Q: What does HSEsol give for K₂TlSc₃O₆ (C2/m, #12)?
A: The cell volume per atom is 13.6 Å³ per atom.

Q: What does r2SCAN give for Sr₂CuO₂Cl (R-3m, #166)?
A: The density ρ is 3.99 g cm⁻³, the energy relative to competing phases is -1 meV/atom and the atomization energy per atom is 4.80 eV atom⁻¹.